Task: estimate the r2SCAN meta-GGA result for Mn$_2$TcC (P6$_3$/mmc).
Answer: density 8.26 g/cm³, cohesive energy 5.03 eV/atom and states at Fermi level 0.555 per eV per atom

Q: What does r2SCAN+U give for Mo$_2$NiO$_6$ (Pbcn)?
A: The density is 5.87 g/cm³, the energy above competing phases is 62 meV/atom and the states at Fermi level is 0.08 per eV per atom.

Task: estimate the r2SCAN meta-GGA result for RuLaSiO$_5$ (P$\bar{1}$).
Answer: density 5.92 g/cm³, energy above competing phases 70 meV/atom and cohesive energy 6.30 eV/atom

Q: What does r2SCAN+rVV10 give for Y2PtP2S (P-3)?
A: The density is 6.49 g/cm³, the energy above competing phases is 243 meV/atom, the cohesive energy is 5.66 eV/atom and the states at Fermi level is 0.48 per eV per atom.

Q: What does r2SCAN meta-GGA give for SnAg$_6$Co (R$\bar{3}$m)?
A: The density is 9.84 g/cm³, the energy above competing phases is 158 meV/atom, the cohesive energy is 2.99 eV/atom and the states at Fermi level is 0.32 per eV per atom.

Q: What does r2SCAN meta-GGA give for AlMgON (Pca2$_1$)?
A: The density is 3.04 g/cm³, the energy above competing phases is 85 meV/atom and the cohesive energy is 5.45 eV/atom.

Task: estimate the r2SCAN meta-GGA result for TaMnO$_4$ (I4$_1$md).
Answer: density 7.45 g/cm³ and cohesive energy 6.43 eV/atom

Task: estimate the r2SCAN+rVV10 result for CoRhZrTe6 (P21/m).
Answer: density 7.36 g/cm³, energy above competing phases 34 meV/atom, cohesive energy 4.08 eV/atom and states at Fermi level 0.28 per eV per atom

Q: What does r2SCAN+rVV10 give for Ge$_2$TaSe$_4$ (P3m1)?
A: The density is 6.78 g/cm³, the energy above competing phases is 20 meV/atom, the cohesive energy is 4.42 eV/atom and the states at Fermi level is 0.14 per eV per atom.

Task: estimate the r2SCAN meta-GGA result for NbAlO$_3$ (P321).
Answer: density 5.35 g/cm³, energy above competing phases 118 meV/atom and cohesive energy 6.54 eV/atom

Q: What does r2SCAN meta-GGA give for Ge$_2$C (C2/m)?
A: The density is 4.42 g/cm³, the energy above competing phases is 88 meV/atom, the cohesive energy is 5.04 eV/atom and the states at Fermi level is 0.02 per eV per atom.

Task: estimate the r2SCAN meta-GGA result for ZrMgYN$_3$ (Cmcm).
Answer: density 4.89 g/cm³, energy above competing phases 436 meV/atom and cohesive energy 5.60 eV/atom

Q: What does r2SCAN meta-GGA give for SrRh2Se4 (P2/c)?
A: The density is 6.52 g/cm³, the energy above competing phases is 33 meV/atom, the cohesive energy is 4.27 eV/atom and the states at Fermi level is 0.03 per eV per atom.

Task: estimate the r2SCAN meta-GGA result for Sc$_2$SrO$_2$ (Cmmm).
Answer: density 3.42 g/cm³, energy above competing phases 63 meV/atom, cohesive energy 5.62 eV/atom and states at Fermi level 0.39 per eV per atom

Q: What does r2SCAN meta-GGA give for FeSrBa$_2$N$_3$ (Pm)?
A: The density is 5.08 g/cm³, the energy above competing phases is 18 meV/atom and the cohesive energy is 4.30 eV/atom.

Q: What does r2SCAN meta-GGA give for Sc$_2$Ge$_5$ (P$\bar{4}$m2)?
A: The density is 5.62 g/cm³, the energy above competing phases is 166 meV/atom, the cohesive energy is 4.27 eV/atom and the states at Fermi level is 0.43 per eV per atom.

Q: What does r2SCAN+rVV10 give for SnZnSiO$_5$ (Pnma)?
A: The density is 4.92 g/cm³, the energy above competing phases is 81 meV/atom and the cohesive energy is 5.25 eV/atom.

Q: What does r2SCAN meta-GGA give for Fe$_3$Ca$_2$O$_7$ (P2$_1$)?
A: The density is 3.88 g/cm³, the energy above competing phases is 63 meV/atom and the cohesive energy is 5.32 eV/atom.

Q: What does r2SCAN meta-GGA give for Mg$_4$Si (I4/m)?
A: The density is 2.07 g/cm³, the energy above competing phases is 190 meV/atom, the cohesive energy is 2.23 eV/atom and the states at Fermi level is 0.36 per eV per atom.

Q: What does r2SCAN meta-GGA give for Ru$_2$FeScB$_2$ (P$\bar{6}$m2)?
A: The density is 7.13 g/cm³, the energy above competing phases is 639 meV/atom, the cohesive energy is 5.56 eV/atom and the states at Fermi level is 0.29 per eV per atom.

Q: What does r2SCAN+rVV10 give for HfMnCu$_2$S$_4$ (Pc)?
A: The density is 5.67 g/cm³ and the cohesive energy is 4.87 eV/atom.

Task: estimate the r2SCAN+rVV10 result for Pd$_2$NbYSe$_5$ (P3).
Answer: density 6.46 g/cm³, energy above competing phases 89 meV/atom, cohesive energy 4.73 eV/atom and states at Fermi level 0.33 per eV per atom

Task: estimate the r2SCAN+rVV10 result for RuRh$_2$Te$_6$ (P$\bar{3}$1m).
Answer: density 8.32 g/cm³, energy above competing phases 104 meV/atom, cohesive energy 4.06 eV/atom and states at Fermi level 0.41 per eV per atom

Q: What does r2SCAN meta-GGA give for Al$_3$CoFe (P3m1)?
A: The density is 4.60 g/cm³, the energy above competing phases is 130 meV/atom, the cohesive energy is 4.27 eV/atom and the states at Fermi level is 0.82 per eV per atom.

Q: What does r2SCAN meta-GGA give for Mg$_6$As (R$\bar{3}$)?
A: The density is 2.45 g/cm³, the energy above competing phases is 233 meV/atom, the cohesive energy is 1.93 eV/atom and the states at Fermi level is 0.36 per eV per atom.

Task: estimate the r2SCAN+U result for Fe3O4 (C2/m).
Answer: density 5.01 g/cm³ and energy above competing phases 32 meV/atom
As measured, Fe3O4 (inverse spinel, Fd-3m) has a density of 5.2 g/cm³.

Task: estimate the r2SCAN+rVV10 result for La3BiS3 (R3c).
Answer: density 6.51 g/cm³, energy above competing phases 57 meV/atom and cohesive energy 5.61 eV/atom

Q: What does r2SCAN+U+rVV10 give for CoSbO$_6$P (P$\bar{1}$)?
A: The density is 4.95 g/cm³ and the energy above competing phases is 95 meV/atom.

Q: What does r2SCAN meta-GGA give for K2NiF4-type RuBa$_2$O$_4$ (I4/mmm)?
A: The density is 6.81 g/cm³, the energy above competing phases is -8 meV/atom, the cohesive energy is 5.40 eV/atom and the states at Fermi level is 0.29 per eV per atom.

Q: What does r2SCAN+rVV10 give for NiAs-type MgTe (P63/mmc)?
A: The density is 4.85 g/cm³, the energy above competing phases is 23 meV/atom and the cohesive energy is 3.17 eV/atom.
Experiment gives MgTe (phase not stated) a cohesive energy of 132 kcal/mol (four-coordinate structure). Experiment gives MgTe (wurtzite, P63mc) a density of 3.85 g/cm³.

Task: estimate the r2SCAN meta-GGA result for Mn$_3$V$_2$Ge (P$\bar{3}$m1).
Answer: density 6.91 g/cm³, energy above competing phases -34 meV/atom, cohesive energy 4.10 eV/atom and states at Fermi level 0.20 per eV per atom

Task: estimate the r2SCAN meta-GGA result for TaFe$_2$Ca$_2$N$_5$ (Pca2$_1$).
Answer: density 5.26 g/cm³, energy above competing phases 79 meV/atom and cohesive energy 5.41 eV/atom